Simulation summary

r²SCAN predicts that Sc on Al's site in zinc-blende AlAs (F-43m) has a closest scandium–arsenic distance, charge state 0 of 2.58 Å and a displacement of Sc from the lattice site in charge state 0 of 0.09 Å.